Simulation summary

Mn$_2$FeC$_6$N$_6$ (P$\bar{3}$1m, No. 162), neutral $\mathrm{V_{N}}$, 30-atom supercell, elemental reference states by DFT-HSE06 (remark: doubtful: it includes the strain energy of another functional's geometry) → ΔE$_f$ 5.48 eV
Sc$_5$Si$_3$ (I4/mcm, No. 140), (1 0 1) surface, 7.1-Å-thick slab by DFT-HSE06 (remark: doubtful: it includes the strain energy of another functional's geometry) → E$_{surf}$ 1.35 J m⁻²